crystal; space group; theory; ratio of DMFT to DFT optical spectral weight up to 0.5 eV [%]; T_vis of a 10 nm film from DMFT [%]; DMFT solar absorptance of a flat metal surface [%]; absorption coefficient at a wavelength of 633 nm from dynamical mean-field theory [per μm]; 633 nm optical reflectivity within DMFT [%]; PM-phase bandgap E_g in the DMFT calculation of optical spectra [eV]
tetragonal LiNb8O10; #141; r2SCAN+DMFT at 600 K with no U on the anions; 91; 45.7; 64; 22.4; 31; 0.0